Calculated properties

Pt4PdZr in #63 by r²SCAN -> optical absorption per unit volume of a small spherical particle in water between 400 and 700 nm 11 μm²/μm³, optical absorption per unit volume of a small spherical particle in water between 700 and 1350 nm 3.9 μm²/μm³
FeNbMoO6 in P42nm by HSE06 -> calculated direct band gap 1.39 eV
ordered Ta0.5Nb0.5FeSb in #6 by HSE06 -> calculated band-gap energy 1.36 eV
Pt3Eu2Si5 in #72 by r²SCAN -> magnitude of the spin contribution to the europium magnetic moment in the presence of SOC 6.62 Bohr magnetons